DFT results

Formula & Space group & System & Method & Result \\
\hline
InBi & Immm & +1% uniaxial strain along [100], other dimensions held & GGA-PBEsol & mean distance to the nearest neighbour 3.105 Å; shortest distance from In to its first shell of neighbours 3.105 Å; longest distance from In to its first shell of neighbours 3.302 Å \\
rhombohedral HfTa4C5 & R-3m & biaxially strained by +1% in the (0001) plane, cell otherwise fixed & GGA-PBEsol & mean distance to the nearest neighbour 2.242 Å; shortest distance from C to its first shell of neighbours 2.229 Å; longest distance from C to its first shell of neighbours 2.292 Å \\
GeSSe & - & freestanding sheet, biaxially strained in plane by +1% & GGA-PBE & mean distance to the nearest neighbour 2.505 Å; height between the outermost atoms 2.891 Å; shortest distance from Ge to its first shell of neighbours 2.477 Å; longest distance from Ge to its first shell of neighbours 2.560 Å \\
rhombohedral K4CdAs2 & R-3m & at the lattice parameters of K4ZnAs2 & GGA-PBEsol & mean distance to the nearest neighbour 2.925 Å; mean distance from the Cd site to its 2 nearest neighbours 2.455 Å \\
monoclinic TiGe3O8 & C2/m & biaxially strained by +2% in the (010) plane, cell otherwise fixed & r²SCAN & mean distance to the nearest neighbour 1.902 Å; shortest distance from O to its first shell of neighbours 1.886 Å; longest distance from O to its first shell of neighbours 2.022 Å \\
orthorhombic HfWSi4 & Amm2 & at the lattice parameters of TiWSi4 & r²SCAN & mean distance to the nearest neighbour 2.538 Å; mean distance from the Hf site to its 10 nearest neighbours 2.692 Å \\
cubic AuBi2 & Fm-3m & at the lattice parameters of AuIn2 & GGA-PBE & mean distance to the nearest neighbour 2.898 Å; mean distance from the Bi site to its 4 nearest neighbours 2.898 Å \\
cubic YC6 & Pm-3m & at the lattice parameters of YB6 & r²SCAN & mean distance to the nearest neighbour 1.541 Å; mean distance from the C site to its 5 nearest neighbours 1.837 Å \\
tetragonal PbSi9 & I-4 & sheared by +1.8% between the [110] and [001] axes & r²SCAN & mean distance to the nearest neighbour 2.379 Å; shortest distance from Pb to its first shell of neighbours 2.620 Å; longest distance from Pb to its first shell of neighbours 2.637 Å \\
SC16 GaAs & - & - & GGA-PBE & mean distance to the nearest neighbour 2.462 Å; lattice constant a 7.070 Å; mean distance from the Ga site to its 4 nearest neighbours 2.529 Å \\
trigonal Pt3SSe5 & P3m1 & biaxially strained by +3% in the (0001) plane, cell otherwise fixed & PBE+D3(BJ) & mean distance to the nearest neighbour 2.535 Å; shortest distance from Pt to its first shell of neighbours 2.487 Å; longest distance from Pt to its first shell of neighbours 2.552 Å \\
monoclinic W4Se5Te3 & Cm & sheared by +5.4% between the [100] and [010] axes & PBE+D3(BJ) & mean distance to the nearest neighbour 2.580 Å; shortest distance from Se to its first shell of neighbours 2.529 Å; longest distance from Se to its first shell of neighbours 2.561 Å \\
orthorhombic La2GaAl2As & Imm2 & biaxially strained by +2.4% in the (001) plane, cell otherwise fixed & GGA-PBEsol & mean distance to the nearest neighbour 2.744 Å; shortest distance from As to its first shell of neighbours 2.492 Å; longest distance from As to its first shell of neighbours 2.552 Å \\
orthorhombic MgY2NiCd & Cmmm & at the lattice parameters of MgY2NiCu & GGA-PBEsol & mean distance to the nearest neighbour 2.719 Å; mean distance from the Cd site to its 9 nearest neighbours 2.972 Å \\
SnAsSe3 & - & freestanding sheet, uniaxial strain of +2.4% in the sheet plane, transverse to the shortest primitive vector & GGA-PBEsol & mean distance to the nearest neighbour 2.479 Å; height between the outermost atoms 3.588 Å; shortest distance from Se to its first shell of neighbours 2.373 Å; longest distance from Se to its first shell of neighbours 2.395 Å; transverse strain in the plane -1.701 % \\
TaNbSSe3 & P3m1 & +3% biaxial strain in the (0001) plane, other dimensions held & PBE+D3(BJ) & mean distance to the nearest neighbour 2.575 Å; shortest distance from S to its first shell of neighbours 2.496 Å; longest distance from S to its first shell of neighbours 2.497 Å \\
monoclinic Pb3Si3N8 & C2 & at the lattice parameters of Ge3Si3N8 & GGA-PBEsol & mean distance to the nearest neighbour 1.809 Å; mean distance from the Pb site to its 4 nearest neighbours 2.087 Å \\
BiCl3 & - & freestanding sheet & GGA-PBE & mean distance to the nearest neighbour 2.757 Å; height between the outermost atoms 3.132 Å; lattice constant a 7.155 Å; mean distance from the Cl site to its 2 nearest neighbours 2.757 Å \\
rhombohedral InGaPAs & R3m & at the lattice parameters of InGaPSb & GGA-PBE & mean distance to the nearest neighbour 2.551 Å; mean distance from the As site to its 4 nearest neighbours 2.665 Å \\
trigonal YAlO3 & P3m1 & at the lattice parameters of YScO3 & r²SCAN & mean distance to the nearest neighbour 2.006 Å; mean distance from the Al site to its 4 nearest neighbours 1.970 Å \\
PdTaNbSe6 & - & freestanding sheet, at the lattice parameters of PdTaNbS6 & LDA & mean distance to the nearest neighbour 2.484 Å; height between the outermost atoms 4.029 Å; mean distance from the Se site to its 3 nearest neighbours 2.546 Å \\
BaSrHf2O6 & P4/mmm & +2% biaxial strain in the (100) plane, other dimensions held & GGA-PBEsol & mean distance to the nearest neighbour 2.252 Å; shortest distance from Ba to its first shell of neighbours 2.946 Å; longest distance from Ba to its first shell of neighbours 3.010 Å \\
orthorhombic W5GeSi2 & Ima2 & biaxially strained by +2.4% in the (100) plane, cell otherwise fixed & GGA-PBEsol & mean distance to the nearest neighbour 2.558 Å; shortest distance from W to its first shell of neighbours 2.474 Å; longest distance from W to its first shell of neighbours 3.350 Å \\
CdZnO2 & P3m1 & +3% shear strain between [0001] and [1-100] & GGA-PBE & mean distance to the nearest neighbour 2.064 Å; shortest distance from O to its first shell of neighbours 1.969 Å; longest distance from O to its first shell of neighbours 2.232 Å \\